Formula; Symmetry; Method; Result
monoclinic Au2Ca2Mg; No. 12; DFT (r2SCAN); states at Fermi level with spin-orbit coupling 0.47 per eV per atom
monoclinic Ir2Mg2Si; No. 15; DFT (r2SCAN); energy of formation -0.6 eV per atom
RhIrPt2; P4mm; DFT (r2SCAN); states at the Fermi level 1.17 per eV per atom
triclinic C18H20CuN6O10; No. 2; r2SCAN+rVV10; "mean Bader basin volume (Cu) 10.2 Å³; mean Bader basin volume (C) 7.7 Å³; mean Bader basin volume (O) 16.8 Å³; mean Bader basin volume (N) 13.1 Å³; mean Bader basin volume (H) 5.8 Å³"
orthorhombic NiRu5Sc6; No. 71; DFT (r2SCAN); "colour CIELAB (L*) 70; colour CIELAB (a*) -4; colour CIELAB (b*) 3; colour CIELAB (C*) 5"
orthorhombic ordered KBa0.5Ca0.5Sb; No. 26; r2SCAN+rVV10; "electrons per atom (filled shells, Sb 5p) 4.9; band centre from the valence band top (filled shells, Sb 5p) -0.73 eV"
CaS2O6; R3; r2SCAN+rVV10; "electrons per atom (filled shells, S 3p) 1.7; band centre from the valence band top (filled shells, S 3p) -6.49 eV; electrons per atom (filled shells, O 2p) 4.9; band centre from the valence band top (filled shells, O 2p) -2.89 eV"
tetragonal NbPd2Ti; No. 123; DFT (r2SCAN); states at the Fermi level 0.87 per eV per atom
monoclinic Ni3RhV; No. 8; DFT (r2SCAN); "mean Bader basin volume (V) 9.1 Å³; mean Bader basin volume (Ni) 11.2 Å³; mean Bader basin volume (Rh) 15.3 Å³"
tetragonal C2Na2; No. 142; r2SCAN shifted to the HSE06 gap; "refractive index at 589 nm (across c) 1.69; refractive index at 589 nm (along c) 1.58"
orthorhombic CuIr2Mg3; No. 65; DFT (r2SCAN); calculated band gap 0.0 eV
La8Ga2Ge; C2/m; DFT (r2SCAN); "mean Bader basin volume (La) 29.6 Å³; mean Bader basin volume (Ga) 33.8 Å³; mean Bader basin volume (Ge) 33.8 Å³"
MgPb2As2; Cmc21; r2SCAN+rVV10; "hole mass (along c) 0.21 m_e; hole mass (along a) 0.43 m_e; hole mass (along b) 0.71 m_e"
Ra3OsO6; I4/m; DFT (r2SCAN); "electrons per atom (filled shells, Os 5d) 5.0; band centre from the Fermi level (filled shells, Os 5d) -5.12 eV; electrons per atom (filled shells, O 2p) 5.1; band centre from the Fermi level (filled shells, O 2p) -3.20 eV"
monoclinic Ag2F6PdZn; No. 14; DFT (r2SCAN); mean electron mass 5.20 electron masses
monoclinic AlCa2MoO6; No. 14; r2SCAN+U; "bulk over shear modulus 1.90; longitudinal sound speed 8.39 km/s; transverse sound speed 4.67 km/s; mean sound speed 5.20 km/s; Debye temperature 698 K; minimum lattice thermal conductivity 2.0 W/(m K)"